Calculations on BaCuFSe in P4/nmm, #129 (at the r²SCAN equilibrium geometry) with G0W0@HSE06 yield a calculated band gap of 3.29 eV. As measured, it has a band gap of 3.0 eV (P4/nmm, 298 K, bulk, undoped).

Calculations on the calcium rhodium ruthenium oxide CaRh2RuO6 in R3, #146 with r²SCAN yield a per-atom electron population of the occupied Rh(4d) states of 7.3, an occupied Rh 4d band centre relative to the VBM of -2.94 eV, a per-atom electron population of the occupied Ru(4d) states of 5.9, an occupied Ru 4d band centre relative to the VBM of -3.75 eV, a per-atom electron population of the occupied O(2p) states of 4.9 and an occupied O 2p band centre relative to the VBM of -4.82 eV.

Calculations on the 193Ir Mössbauer spectrum of AgMnIrCl6 in P-31c with r²SCAN yield an electric quadrupole splitting at the iridium nucleus of -0.05 mm/s, an EFG Vzz (Ir) of -0.34 ×10²¹ V/m² and an asymmetry parameter of the electric field gradient at Ir of 0.00.

With r²SCAN with spin–orbit coupling, we obtain for TiV2Co in Immm a μ_orb of Ti (spins ∥ a) of -0.009 Bohr magnetons, a μ_orb of Co (spins ∥ a) of 0.038 Bohr magnetons, a titanium orbital moment m_orb for S ∥ c of -0.012 Bohr magnetons and a cobalt orbital moment m_orb for S ∥ c of 0.038 Bohr magnetons.

With r²SCAN with spin–orbit coupling, we obtain for electron transport in MoS2Se4W2 in P3m1, #156 (remark: The undoped crystal's own electrons and holes change the coefficient by 10 μV/K or more up to 10¹⁸ per cm³ at 600 K and up to 10¹⁹ at 900 K, and the second set's often at heavier doping and lower temperature too. Those values hang on the gap, and on giving electrons and holes the same relaxation time. r2SCAN usually makes a gap too narrow. HSE06 gives these bands a gap of 0.84 eV) a peak τ-scaled power factor σS²/τ at 300 K under the constraint abs(S) ≥ 100 μV K⁻¹ of 5.5 ×10¹⁰ W/(m K² s), a peak τ-scaled power factor σS²/τ at 600 K under the constraint abs(S) ≥ 100 μV K⁻¹ of 11 ×10¹⁰ W/(m K² s) and a peak τ-scaled power factor σS²/τ at 900 K under the constraint abs(S) ≥ 100 μV K⁻¹ of 19 ×10¹⁰ W/(m K² s).

With HSE06 with spin–orbit coupling, we obtain for holes in Rb2KInF6 in Fm-3m a thermopower at 900 K for a doping level of 1e+18 cm⁻³ of 862 uV/K, a thermopower at 900 K for a doping level of 1e+19 cm⁻³ of 664 uV/K, a thermopower at 900 K for a doping level of 1e+20 cm⁻³ of 465 uV/K and a thermopower at 900 K for a doping level of 1e+21 cm⁻³ of 265 uV/K.

With r²SCAN+U+rVV10 shifted to the HSE06 gap, we obtain for H2I5Mn in P1, #1 an α_dir(589 nm) of 16 per μm.

Calculations on NbVB4 in Immm with r²SCAN yield a θCW of 171 K.

Calculations on the 193Ir Mössbauer spectrum of Y2Ir2Sn intermetallic in C2/c, #15 with r²SCAN yield an electric quadrupole splitting at the iridium nucleus of -3.68 mm/s, an EFG Vzz (Ir) of -21.1 ×10²¹ V/m² and an asymmetry parameter of the electric field gradient at Ir of 0.92.

With r²SCAN with spin–orbit coupling, we obtain for Fe8Co2Ga intermetallic in C2/m, #12 an orbital moment μL of Co for spins parallel to [1 0 0.85] of 0.072 Bohr magnetons.

With r²SCAN, we obtain for Ca5AuSn4 intermetallic in P4/mmm, #123 an EFG Vzz (Au) of 14.2 ×10²¹ V/m², an asymmetry parameter of the electric field gradient at Au of 0.00, a size of the Au NMR quadrupolar coupling CQ of 188 MHz and a highest nuclear quadrupole resonance frequency of gold of 93.9 MHz.

With r²SCAN with spin–orbit coupling, we obtain for Ni2Pt6Al intermetallic in P42/mnm, #136 a magneto-crystalline anisotropy energy density K_MCA of 0.55 MJ/m³, a magnetocrystalline anisotropy energy of 0.22 meV per magnetic atom, a magnetic anisotropy field HK of 6.1 T, a magnetic hardness parameter of 3.64 and an upper limit of the energy product of 10 kJ/m³.

Calculations on Ho2Au2In intermetallic in P4/mbm, #127 with r²SCAN yield a hyperbolic window width of 0.00 eV.

With r²SCAN, we obtain for the copper gold antimonide Cu2Au2Sb in P4/mbm, #127 an EFG Vzz (Au) of 10.3 ×10²¹ V/m² and an asymmetry parameter of the electric field gradient at Au of 0.74.

Calculations on a Pb vacancy in PbUO4 (lead uranate) in Pbcm, #57 with HSE06 (remark: further charges may be stable) yield a transition level (2+/0) above Ev of 0.14 eV, a transition level (2+/0) below Ec of 3.00 eV, a transition level (0/2-) above Ev of 0.49 eV and a transition level (0/2-) below Ec of 2.65 eV.

With r²SCAN with HSE06 band edges, we obtain for interstitial Li in Cu3N (copper(I) nitride) in Pm-3m, #221 (at the chemical potentials of the host's decomposition phases) (remark: Its formation energy is below zero at every Fermi level, so either the crystal takes up this defect in bulk, or a competing phase that would limit it isn't listed) a formation energy (EF = Eg/2) of -0.70 eV.

With r²SCAN, we obtain for a dilute F-for-P substitution in NaCl-type erbium phosphide an enthalpy of dissolution per solute atom at saturation of 0.04 eV.

With r²SCAN, we obtain for the 189Os Mössbauer spectrum of copper osmium fluoride CuOsF6 in P-1, #2 an Os quadrupole coupling constant of 11.57 mm/s, an EFG Vzz (Os) of 16.2 ×10²¹ V/m² and an asymmetry parameter of the electric field gradient at Os of 0.11.

Calculations on Ba on Sn's site in BaSn2O3 in C2/c (in the growth that favours it most) with r²SCAN with HSE06 band edges yield an E_form at the VBM (q = 0) of 0.67 eV.

Calculations on La3Ir2 intermetallic in P-3m1, #164 with r²SCAN yield an EFG Vzz (Ir) of -15.4 ×10²¹ V/m², an asymmetry parameter of the electric field gradient at Ir of 0.00, a size of the Ir NMR quadrupolar coupling CQ of 304 MHz and a highest nuclear quadrupole resonance frequency of iridium of 152 MHz.

With r²SCAN with spin–orbit coupling, we obtain for V2Mn3Ga3 intermetallic in Immm, #71 a magneto-crystalline anisotropy energy density K_MCA of 0.14 MJ/m³, a magnetocrystalline anisotropy energy of 0.019 meV per magnetic atom and a magnetic anisotropy field HK of 0.95 T.

With r²SCAN, we obtain for the rubidium rhodium fluoride Rb2RhF8 in C2/m, #12 an absolute VBM↑–VBM↓ separation of 0.01 eV.

With r²SCAN+rVV10, we obtain for the 193Ir Mössbauer spectrum of lanthanum iridium sulfide La2IrS in R-3m, #166 an electric quadrupole splitting at the iridium nucleus of -1.82 mm/s, an EFG Vzz (Ir) of -11.8 ×10²¹ V/m² and an asymmetry parameter of the electric field gradient at Ir of 0.00.

With r²SCAN, we obtain for ScHfZn2 intermetallic in P4/mmm, #123 an EFG Vzz (Sc) of -1.15 ×10²¹ V/m², an asymmetry parameter of the electric field gradient at Sc of 0.01, a highest nuclear quadrupole resonance frequency of scandium of 1.31 MHz, an EFG Vzz (Hf) of 5.47 ×10²¹ V/m² and an asymmetry parameter of the electric field gradient at Hf of 0.35.